Simulation summary

Compound; Space group; System; Theory; Surface energy [J/m2]
N₄Pa₃Sc; #129; (110)-oriented surface; r2SCAN; 1.61
Ni3N; P6322; (0001) surface, no spin; r2SCAN; 2.01